DFT results

formula	space group	method	energy of formation [eV/atom]
Co3OF5	Amm2	r2SCAN+U	-2.10
YScNiIr	No. 216	DFT (r2SCAN)	-0.69
KPu(SO4)2	No. 2	DFT (r2SCAN)	-2.18
AgPbSbS3	No. 14	DFT (r2SCAN)	-0.39
Ba2Sc2Mg15	No. 166	DFT (r2SCAN)	-0.04
KDyGe2O6	No. 15	DFT (r2SCAN)	-2.46
BaLaBi2Se6	No. 14	r2SCAN+rVV10	-1.35
HfTiSi2As2	P4mm	DFT (r2SCAN)	-0.69